Computed values

formula  case  theory  remark  result
cyclo[CH(SiI$_{3}$)CHCHCHCH] on Si-terminated PtSi(011) (axes b < a < c)  -  RPBE//rev-vdW-DF2  the same calculation in rev-vdW-DF2 missed its lab check  adsorption energy E$_{ads}$ (negative = bound) -0.82 eV; formation energy (gas-phase reference states: HI, SiH$_{4}$, CH$_{4}$, H$_{2}$) 4.05 eV
Si(OEt)4 adsorbed on bare anatase TiO2(101)  coverage 0.52 per nm², intact  HSE06-D3//r2SCAN+rVV10  not checked against measurements; at best metastable, as a reacted form is lower in r2SCAN+rVV10  adsorption energy (negative if bound) -1.89 eV
MeCpH adsorbed on hydroxylated α-Al2O3(0001), with 15.3 bridging OH per nm²  coverage 0.73 per nm², intact  HSE06-D3//r2SCAN+rVV10  not checked against measurements  adsorption energy (negative if bound) -0.72 eV
RuCp2 adsorbed on Si(100)-(2×1), with one NH2 and one H on each dimer, and every NH2 on the same side of the row  coverage 0.85 per nm², intact  ωB97M-V//r2SCAN+rVV10  not checked against measurements  adsorption energy (negative if bound) -0.72 eV
GeH$_{4}$ on dehydrated amorphous SiO$_{2}$ with strained, exposed Si and 1.4 free OH/nm²  coverage 0.69 per nm², intact  ωB97M-V//r2SCAN+rVV10  the same calculation in r2SCAN+rVV10 missed its lab check; one small patch, and a learned potential made the glass; the surface is metastable, as it has a lower form  adsorption energy (negative if bound) -0.34 eV
C2H5SH adsorbed on the clean GaAs(110) surface  coverage 0.74 per nm², intact  RPBE-D3//r2SCAN+rVV10  the same calculation in r2SCAN+rVV10 missed its lab check  adsorption energy (negative if bound) -0.88 eV
H2S adsorbed on fluorinated bixbyite In2O3(111), with 3.4 bridging F per nm²  coverage 0.56 per nm², intact  r2SCAN+rVV10  not checked against measurements; at best metastable, as a reacted form is lower in r2SCAN+rVV10  adsorption energy (negative if bound) -0.88 eV
atomic Cl coadsorbed with 23.4 preadsorbed B atoms per nm² on Mo(321)  1.11 nm² cell  RPBE//rev-vdW-DF2  the same calculation in rev-vdW-DF2 missed its lab check on clean surfaces; the surface itself rearranges; the layer rearranges into a lower form than its reference  adsorption energy E$_{ads}$ (negative = bound) -2.67 eV; weakening of adsorption relative to the clean surface (positive if weaker) 1.61 eV
BuOH adsorbed on Ru(0001), with a quarter layer of O in hcp hollows (2×2)  coverage 0.99 per nm², intact  rev-vdW-DF2  not checked against measurements  adsorption energy (negative if bound) -1.19 eV
B$_{2}$H$_{6}$ adsorbate on an unpassivated Si$_{0.5}$Ge$_{0.5}$(100) substrate, p(2×2) buckled-dimer reconstruction  coverage 0.82 per nm², intact  rev-vdW-DF2//r2SCAN+rVV10  the same calculation in r2SCAN+rVV10 missed its lab check; one random arrangement of the alloy  adsorption energy (negative if bound) -0.34 eV
Ir(acac)(CO)2 adsorbed on Si-terminated IrSi(011) (axes b < a < c) precovered with 6.4 Cl per nm²  1.57 nm² cell, acac: acetylacetonate  r2SCAN+rVV10//rev-vdW-DF2  the same calculation in rev-vdW-DF2 missed its lab check on clean surfaces; the surface itself rearranges; the layer rearranges into a higher form than its reference, and a lower one may exist  adsorption energy E$_{ads}$ (negative = bound) -1.65 eV; weakening of adsorption relative to the clean surface (positive if weaker) 1.69 eV
SiCl$_{2}$ on the Si-terminated (10$\bar{1}$2) surface of NbSi$_{2}$  -  optB88-vdW//rev-vdW-DF2  the same calculation in rev-vdW-DF2 missed its lab check  adsorption energy E$_{ads}$ (negative = bound) -2.02 eV; E$_{form}$ (ref. HCl(g), SiH$_{4}$(g), H$_{2}$(g)) -2.27 eV
SiMe3(NHSiMe3) adsorbed on Ge(100)-(2×1), with one Cl on each dimer atom  coverage 0.78 per nm², intact  HSE06-D3//r2SCAN+rVV10  not checked against measurements  adsorption energy (negative if bound) -0.55 eV
HI adsorbed on the amorphous HfO$_{2}$ surface carrying 6.7 OH per square nanometre  coverage 0.84 per nm², intact  RPBE-D3//r2SCAN+rVV10  not checked against measurements; one small patch, and a learned potential made the glass; at best metastable, as a reacted form is lower in r2SCAN+rVV10  adsorption energy (negative if bound) -0.49 eV
adsorbed Al(CH$_{3}$)$_{3}$ on Rh(211)  -  r2SCAN+rVV10//rev-vdW-DF2  the same calculation in rev-vdW-DF2 missed its lab check; some starts fell apart, so it may be short-lived; the slab's lower magnetic state isn't used  adsorption energy E$_{ads}$ (negative = bound) -2.84 eV; formation energy with Al(s), CH$_{4}$(g) and H$_{2}$(g) as reference states -0.66 eV
AlMe2Cl adsorbed on β-Si3N4(0001) with 6.0 OH and 6.0 NH per nm²  coverage 0.67 per nm², intact  rev-vdW-DF2//r2SCAN+rVV10  not checked against measurements; counts from the monomer, though the vapour can be largely dimers; the surface is metastable, as it has a lower form; a bond of the surface opens  adsorption energy (negative if bound) -1.42 eV